{"formula": "Mg2SiO4", "sg": "Cmc21", "case": "Sc substituting for Mg (4-fold site), 1 in 12", "xc": "r2SCAN+D3(BJ)", "total magnetic moment per cell [μB]": 0.958, "largest on-site spin moment [μB]": 0.580}